Formula	Space group	Method	Formation energy [eV atom⁻¹]
ZnMoO4·H2O	P-1	DFT-PBEsol	-1.58